{"formula": "amorphous SiO2 with 4.1 OH per nm²", "case": "surface Si atom (bonded to 3 O, and to O of the adsorbate; 1.3 Å below the adsorbate-free surface's top heavy atom) beside reacted benzaldehyde (inserted into a surface Si-O bond), coverage 0.69 per nm²", "xc": "PBEsol ΔSCF on r²SCAN+rVV10 geometries", "remark": "its lab check passed, but had no case like this; one small patch, and a learned potential made the glass; the surface is metastable, as it has a lower form; other products may be lower", "E_B(Si 2p3/2) (adsorbate-free surface E_vac = 0, calibrated to one experimental line) [eV]": 108.70, "XPS chemical shift of Si 2p3/2 from the substrate component [eV]": 0.11}